Q: What does G0W0 from r2SCAN give for RbHgZnF6 (F-43m, #216)?
A: The band narrowing at E_F from r2SCAN to G0W0 is -2 %, the G0W0 occupied bandwidth (r2SCAN starting point) is 6.42 eV and the quasiparticle residue Z_F at the Fermi surface in G₀W₀ starting from r2SCAN is 0.50.

Task: estimate the G0W0 from r2SCAN result for RbHgCdF6 (F-43m, #216).
Answer: band narrowing at E_F from r2SCAN to G0W0 -1 %, G0W0 occupied bandwidth (r2SCAN starting point) 7.03 eV and quasiparticle residue Z_F at the Fermi surface in G₀W₀ starting from r2SCAN 0.50

Task: estimate the G0W0 from r2SCAN result for Ba2HgTaO6 (Fm-3m, #225).
Answer: band narrowing at E_F from r2SCAN to G0W0 -10 %, G0W0 occupied bandwidth (r2SCAN starting point) 4.61 eV and quasiparticle residue Z_F at the Fermi surface in G₀W₀ starting from r2SCAN 0.59

Q: What does G0W0 from r2SCAN give for Ba2CdTaO6 (Fm-3m, #225)?
A: The band narrowing at E_F from r2SCAN to G0W0 is 0.00 %, the G0W0 occupied bandwidth (r2SCAN starting point) is 5.23 eV and the quasiparticle residue Z_F at the Fermi surface in G₀W₀ starting from r2SCAN is 0.53.

Task: estimate the G0W0 from r2SCAN result for BaNb4O6 (P4/mmm, #123).
Answer: band narrowing at E_F from r2SCAN to G0W0 -1 %, G0W0 occupied bandwidth (r2SCAN starting point) 8.91 eV and quasiparticle residue Z_F at the Fermi surface in G₀W₀ starting from r2SCAN 0.66

Task: estimate the G0W0 from r2SCAN result for Rb4Bi4O11F (I4/mmm, #139).
Answer: band narrowing at E_F from r2SCAN to G0W0 -26 %, G0W0 occupied bandwidth (r2SCAN starting point) 12.30 eV and quasiparticle residue Z_F at the Fermi surface in G₀W₀ starting from r2SCAN 0.62

Task: estimate the G0W0 from r2SCAN result for cubic perovskite potassium bismuthate (Pm-3m, #221).
Answer: band narrowing at E_F from r2SCAN to G0W0 -5 %, G0W0 occupied bandwidth (r2SCAN starting point) 12.81 eV and quasiparticle residue Z_F at the Fermi surface in G₀W₀ starting from r2SCAN 0.52

Q: What does G0W0 from r2SCAN give for Cs2TlPbF6 (Fm-3m, #225)?
A: The band narrowing at E_F from r2SCAN to G0W0 is 0.00 %, the G0W0 occupied bandwidth (r2SCAN starting point) is 0.48 eV and the quasiparticle residue Z_F at the Fermi surface in G₀W₀ starting from r2SCAN is 0.51.